Calculations on the point defect Ag_{Zr} in monoclinic zirconia (P21/c, No. 14) (charge 0, spin 1/2, about C1 symmetry, nucleus: Zr with 7 O at 2.06 to 2.25 Å, 4.76 Å from the atom with the most spin) with hybrid DFT (HSE06) (remark: a lower, rearranged state exists; the isotropic part lacks core polarization) yield a ⁹¹Zr dipolar hyperfine term T (A∥ = a_iso + 2T) of -0.60 MHz.

Calculations on H_{i}–Y_{Hf} in HZO (Pc, No. 7) (polar orthorhombic phase, Hf and Zr in alternate (001) planes, charge +1, spin 1/2, about C1 symmetry, nucleus: Zr with 7 O at 2.09 to 2.27 Å, 2.11 Å from the atom with the most spin) with r²SCAN on HSE06 geometries (remark: the isotropic part lacks core polarization; in a test radical the isotropic part was over 25% off the all-electron value) yield a ⁹¹Zr dipolar hyperfine term T (A∥ = a_iso + 2T) of 0.30 MHz.